Computed values

r2SCAN run on GaNd3 (Pm-3m) finished: ħω_p (intraband, unscreened) = 4.07 eV, lowest bulk plasmon energy = 12.54 eV, plasmonic figure of merit −ε′/ε″ at 633 nm = 0.18, solar energy absorption of an opaque layer = 38 %, visible light transmission (VLT) through a 10 nm film = 17 %, interband ε2 averaged over 800–2500 nm = 34
r2SCAN run on Ga4InPt3La2 (P-4m2) finished: ħω_p (intraband, unscreened) = 4.24 eV, minimum unscreened ħω_p over polarizations = 2.58 eV, lowest bulk plasmon energy = 13.55 eV, plasmonic figure of merit −ε′/ε″ at 633 nm = 0.23, solar energy absorption of an opaque layer = 41 %, visible light transmission (VLT) through a 10 nm film = 30 %
r2SCAN run on Rh2Zr3Si4 (C2/m) finished: ħω_p (intraband, unscreened) = 2.92 eV, minimum unscreened ħω_p over polarizations = 2.19 eV, lowest bulk plasmon energy = 18.49 eV, solar energy absorption of an opaque layer = 45 %, visible light transmission (VLT) through a 10 nm film = 24 %, hyperbolic bandwidth = 0.00 eV
r2SCAN run on Ga2Ru2SrB (P4/mmm) finished: ħω_p (intraband, unscreened) = 3.92 eV, minimum unscreened ħω_p over polarizations = 3.69 eV, lowest bulk plasmon energy = 14.85 eV, solar energy absorption of an opaque layer = 54 %, visible light transmission (VLT) through a 10 nm film = 34 %, hyperbolic bandwidth = 0.00 eV